We ran vdW-DF-cx on the Zr_Hf defect in Hf in Cmcm, No. 63 (doped with 6.25% zirconium and biaxially strained by +0.75% in the (10-10) plane) and found that its electronic density of states near the Fermi level (within about 0.4 eV) is 0.892 states/eV per atom.